DFT results

PBEsol on r²SCAN+rVV10 geometries run on Mo/o-ZrO2/Mo stack in short circuit ((001)-oriented Pca2_1 film, (110)-oriented metal), 8 cation planes thick, bcc Mo strained to fit the film, abrupt single-domain model, polarization counted from cubic fluorite, with 1/2 H added for each outermost cation at its top interface (remark: not checked against measurements; such voltages were far off in lab checks, mostly with the wrong sign) finished: built-in voltage (top electron barrier minus bottom, at zero displacement field) = 0.03 V
r²SCAN+rVV10//rev-vdW-DF2 run on surface step MoBr4* + Si* → MoBr3* + SiBr* on the Si-terminated Mo3Si(110) surface carrying 8.9 preadsorbed Si per nm², 1.35 nm² cell (remark: the same calculation in rev-vdW-DF2 missed its lab check on clean surfaces' barriers; an adsorbed state may be short-lived; only an estimate, as no saddle converged) finished: activation barrier from the separately adsorbed reactants = 0.95 eV